crystal; space group; system; theory; remark; result
non-crystalline Ga-Zn oxide of metal composition Ga:Zn = 1:5; -; "Zn atom (bonded to 4 O; 2.93 Å from the defect) at an O vacancy holding one H (charge +1; as H on metal; the missing O was bonded to 4 Zn; nearest metals Zn at 1.6 Å, Zn at 2.0 Å, Zn at 2.1 Å, Zn at 2.9 Å and Zn at 3.5 Å)"; r²SCAN; "such values missed their lab check; a learned potential made the glass"; "zinc-67 quadrupolar coupling C_Q 23.3 MHz; η (EFG) 0.46"
reaction Ru(chd)(CO)* → Ru(chd)* + CO* on Ru/Si-terminated CsCl-type RuSi(110) precovered with 14.4 Si per nm²; -; 0.97 nm² cell, chd: 1,3-cyclohexadiene; optB88-vdW//rev-vdW-DF2; "the same calculation in rev-vdW-DF2 missed its lab check on clean surfaces' barriers; the saddle has no imaginary mode on a rigid slab"; E_TS(covered) − E_TS(clean), both relative to the gas phase 0.51 eV
antipolar Pbca phase of ZrO2 with La substituted on 12.5% of the cation sites and 3.12% of the O sites vacant for charge compensation; -; clamped to the polar phase's (001) plane at -2% biaxial strain, in its own lowest orientation, one quasi-random Zr28La4O62 cell; r²SCAN; not checked against measurements; "pseudocubic short-axis length 5.047 Å; median of the three pseudocubic lattice parameters 5.190 Å; long-axis lattice parameter of the pseudocubic cell 5.339 Å"
argutite (germanium dioxide); -; Ru substituting for Ge, net spin 2 μB at charge 0 and 1 μB at charge -1; r²SCAN; such barriers missed their lab check, and real ones can be far lower; "classical e⁻ capture barrier (CCD curve crossing, q_initial = 0) 0.07 eV; electron capture barrier from Marcus theory (initial charge state 0) 0.07 eV; classical hole capture barrier at charge -1 from the configuration coordinate diagram 0.93 eV; Marcus barrier for hole capture in charge state -1 0.93 eV"
the gas-phase dissociative ionization e⁻ + BCl2(dmae) → BCl2 + dmae⁺ (rearranged) + 2 e⁻; -; dmae: 2-dimethylaminoethoxo; CCSD(T)//ωB97X-D3(BJ); not checked against measurements; thermodynamic threshold energy at 0 K 11.11 eV
InGaZnO4 (IGZO); P2/m; Li substituting for Zn adjacent to Li substituting for Zn, Ga and Zn ordered in rows, charge -1, spin 1/2, about Cs symmetry; PBEsol on HSE06 geometries; -; "total spin population on the Ga atoms -0.01 electrons; total spin population on the In atoms 0.00 electrons; total spin population on the Li atoms -0.01 electrons; total spin population on the O atoms 1.00 electrons; total spin population on the Zn atoms 0.01 electrons"
Si0.5Ge0.5(100)-(2×1), with one H on each dimer atom; -; "Zn atom (in C2H5Zn; bonded to C, and to Si of the surface) of the adsorbed product of the step Si-H* + ZnEt2 → Si-ZnEt* + C2H6, coverage 0.82 per nm²"; r2SCAN ΔSCF on r2SCAN+rVV10 geometries; "its lab check passed, but had no case like this; one random arrangement of the alloy; its calibration, in a metal, may not carry over; the product may have lower forms"; Zn 2p3/2 binding energy (referenced to the vacuum level of the adsorbate-free surface, calibrated to one measured line) 1027.08 eV
non-crystalline In-Ga oxide of metal composition In:Ga = 1:5; -; "Ga atom (bonded to 5 O; 3.56 Å from the defect) at interstitial H (charge -1; as H on metal; nearest metals Ga at 1.5 Å, Ga at 2.7 Å, Ga at 2.9 Å, In at 3.2 Å and Ga at 3.3 Å)"; LAK on r2SCAN geometries; "such values missed their lab check; a learned potential made the glass; usually not the lowest form at this charge; includes a lasting rearrangement of the glass"; ⁷¹Ga C_Q -17.4 MHz
alpha-cristobalite SiO2 (101) surface carrying 4.9 × 10¹⁴ single silanols/cm²; -; "band of the rock of CH3 bonded to C (the 3rd highest in wavenumber of 3 such; one mode per cell) at the reacting site after the step O-H* + Mo(NtBu)2(NMe2)2 → O-Mo(NtBu)2(NMe2)* + HNMe2, 1.6 nm² cell"; rev-vdW-DF2; "not checked against measurements; the product may have lower forms; less sure, as it couples to atoms that were held"; out-of-plane IR intensity per cell 0.1 km/mol
subsurface interstitial F under the Si/Ti-terminated C54-TiSi2(131) surface; -; axes a < b < c, 1.4 F atoms/nm², most stable site up to 2.15 Å deep; BEEF-vdW on rescaled rev-vdW-DF2 geometries; "the same calculation in rev-vdW-DF2 missed its lab check on pure metals; a host atom moved far off its site; metastable, as a structure with a displaced host atom lies lower"; "ΔE_abs(F) vs. HF(g) − ½ H2(g) (< 0 exothermic) 1.19 eV; relative energy vs. surface F 3.21 eV"
Cu2O; Pn-3m; Cl on O's site next to N on O's site, in its lowest form at each charge; DD-r2SCAN; "the supercell may bias an open shell's anisotropy; not checked against measurements"; "lowest principal value of the elastic dipole tensor for q = +1, E_F = E_VBM (positive = expansive) 8.9 eV; intermediate principal component of the defect elastic dipole in charge state +1, Fermi energy at the valence-band maximum, positive for a defect that expands the host 9.4 eV; largest eigenvalue of the defect force-dipole tensor at charge +1, with the Fermi level at the valence band edge (positive when the defect expands the lattice) 11.3 eV"
adlayer of MoCp on Si-terminated Mo5Si3(110); -; 1.01 nm² cell; RPBE//rev-vdW-DF2; "not checked against measurements; a forced packing, past saturation"; average formation energy per adsorbed species at 5.0 per square nanometre, referred to solid molybdenum and the gases CH4 and H2 7.33 eV
zinc-blende gallium arsenide; -; As-on-Ga antisite defect adjacent to B substituting for Ga, charge +1, spin 1/2, about Cs symmetry, nucleus: As with 4 As at 2.49 to 2.65 Å, part of the defect, 2.65 Å from the atom with the most spin; HSE; "the isotropic part lacks core polarization; in a test radical the isotropic part was over 25% off the all-electron value"; "isotropic part of the ⁷⁵As hyperfine interaction 2461 MHz; axial component T of the As-75 hyperfine tensor (A∥ = a_iso + 2T) -19.3 MHz"
potassium interstitial in amorphous HfO2; -; charge +1, mean over cells; r²SCAN; a learned potential made the glass; "q_Bader(K) at the starting point of migration 0.82 e; M_tot (initial state of migration) 0.0 μ_B; d_min(K–X), X = any atom, migration initial state 2.47 Å; network deformation energy of the glass in the initial configuration of the diffusion hop 0.43 eV"
monoclinic gallium oxide; -; Be substituting for Ga adjacent to F substituting for O, charge +1, spin 1/2, on the Ga site with 4 O at a mean 1.84 Å and the O site with 3 Ga at a mean 1.91 Å, about C1 symmetry, nucleus: Ga with 4 O at 1.82 to 1.87 Å, 3.38 Å from the atom with the most spin; r2SCAN on HSE06 geometries; "the isotropic part lacks core polarization; in a test radical the isotropic part was over 25% off the all-electron value"; "Fermi contact term for ⁶⁹Ga -31.2 MHz; Ga-69 dipolar hyperfine constant A_dip (A∥ = A_iso + 2A_dip) 0.62 MHz"
CO* on Ni/Si-terminated NiSi(111) with 8.6 CO/nm² preadsorbed; -; 1.16 nm² cell; r2SCAN+rVV10//rev-vdW-DF2; "the same calculation in rev-vdW-DF2 missed its lab check on clean surfaces; the layer rearranges into a higher form than its reference, and a lower one may exist"; "adsorption energy ΔE_ads (exothermic negative) -0.40 eV; change in adsorbate binding energy from the clean surface (positive = weakened, negative = strengthened) 0.68 eV"